1. low-density a-InGaZnO$_4$ (ρ = 5.24 g/cm³), O atom (bonded to 2 In, 1 Ga and 1 Zn at 1.91 to 2.25 Å), pristine, quenched model 6: r2SCAN meta-GGA (remark: such values missed their lab check; a learned potential made the glass) ¹⁷O QCC (C_Q) 2.45 MHz, asymmetry η$_Q$ of the quadrupole coupling tensor 0.60